Computed values

a fit to the RPA's screening (on r²SCAN's bands) run on cadmium germanium nitride (space group Pna21, #33) finished: inverse range of the screening = 1.39 Å⁻¹
a fit to the RPA's screening (on r²SCAN's bands) run on BaSr2Y6O12 (space group P-6, #174) finished: inverse range of the screening = 1.41 Å⁻¹
a fit to the RPA's screening (on r²SCAN's bands) run on InAl2N3 (space group Cmc21, #36) finished: inverse range of the screening = 1.38 Å⁻¹
a fit to the RPA's screening (on r²SCAN's bands) run on Bi4O7 (space group P-1, #2) finished: inverse range of the screening = 1.31 Å⁻¹
a fit to the RPA's screening (on r²SCAN's bands) run on HfZr2N4 (space group Pnma, #62) finished: inverse range of the screening = 1.46 Å⁻¹
a fit to the RPA's screening (on r²SCAN's bands) run on AgHg2AlTe4 (space group I-4, #82) finished: inverse range of the screening = 1.13 Å⁻¹
a fit to the RPA's screening (on r²SCAN's bands) run on Sc3BO6 (space group Cmc21, #36) finished: inverse range of the screening = 1.49 Å⁻¹
a fit to the RPA's screening (on r²SCAN's bands) run on Mg2In2S5 (space group P-3m1, #164) finished: inverse range of the screening = 1.24 Å⁻¹